Crystal; Case; Method; Remark; Activation barrier from the adsorbed reactant [eV]
reaction Mo(PhEt)2* → Mo(cyclo[C(CHCH3)CHCHCHCHCH])(PhEt)* + H* on Mo(321) precovered with 0.6 PhEt per nm²; 1.67 nm² cell, PhEt: ethylbenzene; rev-vdW-DF2; "this method missed its lab check on clean surfaces' barriers; an adsorbate's ring lies on the surface, and has nearly left its metal"; 0.55